Calculated properties

monoclinic zirconium dioxide (#14), Ag at the Zr position (AgZr), charge +2, spin 1/2, about C1 symmetry, nucleus: Zr with 7 O at 2.03 to 2.28 Å, 2.17 Å from the atom with the most spin by HSE (remark: a lower, rearranged state exists) → quadrupolar coupling constant of ⁹¹Zr -22.0 MHz, η_EFG 0.48, ∫(ρ↑ − ρ↓) dV over the atom's Voronoi cell -0.013 electrons, s contribution to the site's PAW-sphere spin magnetisation -0.002 electrons, p-orbital spin population in the atom's PAW sphere -0.001 electrons, d-projected spin magnetization within the atom's PAW sphere -0.009 electrons